DFT results

r2SCAN+rVV10 predicts that zinc blende Ga0.75Sc0.25N with O on 12.5% of the anion sites and compensating vacancies on 4.17% of the cation sites (stress-free, one quasi-random Ga34Sc12N42O6 cell) has an effective coordination number of O of 3.0 and a mean bond length of O of 1.941 Å.
r2SCAN+rVV10 predicts that the antipolar Pbca phase of HfO2 with Y and Nb substituted on 3.12% and 3.12% of the cation sites, respectively (zero pressure, one Hf30YNbO64 SQS) has an effective coordination number of O of 3.4 and a mean bond length of O of 2.131 Å.
r2SCAN+rVV10 predicts that (Lu, Ta) co-doped monoclinic ZrO2 (P21/c) with 12.5% Lu and 12.5% Ta on the cation sites (zero pressure, one Zr24Lu4Ta4O64 SQS) has an effective coordination number of O of 3.4 and a mean bond length of O of 2.134 Å.
r2SCAN+rVV10 predicts that La-W co-doped Pbcn HfO2 (6.25 cat.% La, 3.12 cat.% W) (zero pressure, one Hf29La2WO64 SQS) has an effective coordination number of O of 2.8 and a mean bond length of O of 2.078 Å.
r2SCAN+rVV10 predicts that non-polar orthorhombic Hf0.5Zr0.5O2 (space group Pbcn) doped with 3.12 cat.% Co and charge-balanced by oxygen vacancies on 1.56% of oxygen sites (zero pressure, one Zr16Hf15CoO63 SQS) has an effective coordination number of O of 2.9 and a mean bond length of O of 2.085 Å.
r2SCAN+rVV10 gives the antipolar Pbca phase of ZrO2 with Gd and Ta substituted on 3.12% and 3.12% of the cation sites, respectively (zero pressure, one Zr30GdTaO64 SQS) an effective coordination number of O of 3.4 and a mean bond length of O of 2.146 Å.
r2SCAN+rVV10 predicts that cation-deficient wurtzite Zn0.67Mg0.33O with 2.08% of cation sites vacant to compensate Ce on 2.08% of cation sites (zero pressure, one Zn30Mg16CeO48 SQS) has an effective coordination number of O of 3.9 and a mean bond length of O of 1.970 Å.
r2SCAN+rVV10 gives polar orthorhombic (Pca21) HfO2 with Al on 12.5% of the cation sites and Ta on 12.5% of the cation sites (stress-free, one quasi-random Hf24Al4Ta4O64 cell) an effective coordination number of O of 3.1 and a mean bond length of O of 2.073 Å.